## sphalerite-type GaN with Mg and Mo occupying 12.5% and 4.17% of the cation sublattice, respectively, stress-free, one quasi-random Ga40Mg6Mo2N48 cell
r2SCAN+rVV10 results
remark: not checked against measurements
lattice constant a: 4.530 Å

## wurtzite GaN:Ca (18.8% of cation sites) with compensating N vacancies (6.25% of N sites), stress-free, one quasi-random Ga39Ca9N45 cell
r²SCAN results
remark: not checked against measurements
lattice constant a: 3.287 Å
c-axis lattice constant: 5.291 Å

## rock salt GaN with Li on 4.17% of the cation sites and Hf on 8.33% of the cation sites, stress-free, one quasi-random Ga42Hf4Li2N48 cell
GGA-PBEsol results
remark: not checked against measurements
lattice constant a: 4.262 Å

## Mg-substituted BeO in the layered hexagonal phase, kept flat, with Mg at 41.7% cation-site occupancy, stress-free, one quasi-random Be28Mg20O48 cell
r2SCAN+rVV10 results
remark: not checked against measurements
lattice constant a: 3.052 Å
c-axis lattice constant: 4.399 Å

## polar orthorhombic (Pca21) HfO2 with La on 12.5% of the cation sites and compensating vacancies on 3.12% of the O sites, with the dopants filling adjacent cation planes in turn, normal to the polar phase's c axis, stress-free, Hf28La4O62 cell
GGA-PBEsol results
remark: not checked against measurements; the polar phase is strongly distorted
lattice constant a: 5.242 Å
b: 5.113 Å
c-axis lattice constant: 5.113 Å

## zinc blende Al0.75Sc0.25N with Mg on 2.08% of the cation sites and Si on 2.08% of the cation sites, stress-free, one quasi-random Al34Sc12SiMgN48 cell
r2SCAN+rVV10 results
remark: not checked against measurements
lattice constant a: 4.492 Å

## a (111) superlattice of rock-salt MgO and ZnO, 1 and 1 cation planes in turn, stress-free, space group R-3m, pseudocubic axes a ≤ b ≤ c
DFT-LDA results
remark: not checked against measurements
a: 4.189 Å
lattice constant b: 4.189 Å
c lattice parameter: 4.189 Å
volume per formula unit: 18.38 Å^3
max. cell-angle deviation from 90°: 0.3 °

## CdSe in P63mc, wurtzite structure
r²SCAN results
a: 4.337 Å
c lattice constant: 7.075 Å